DFT results

Compound  Case  Theory  Remark  Ground-state IAO charge of In [e]
amorphous Al2O3 on amorphous In3GaZn2O8  In atom (bonded to 5 O at 2.06 to 2.27 Å; 3.3 Å from the defect's centre; 6.6 Å into the amorphous In3GaZn2O8 from the interface) at an O vacancy with added 2 H (charge +2; 6.0 Å into the amorphous In3GaZn2O8 from the interface) in a stack  HSE06 hybrid DFT  one small model of the interface; includes a wider rearrangement of the stack; the passivant doesn't stay bonded at the defect  1.15
model 2 of an amorphous SiO₂ film on amorphous InGaZnO₄  In atom (bonded to 5 O at 2.12 to 2.19 Å and 1 F at 2.36 Å; bonded to the added F; 1.8 Å into the amorphous InGaZnO4 from the interface) at an O vacancy with added 2 F (charge 0; 1.5 Å into the amorphous InGaZnO4 from the interface) in a stack  HSE06 hybrid DFT  one small model of the interface; includes a wider rearrangement of the stack  1.29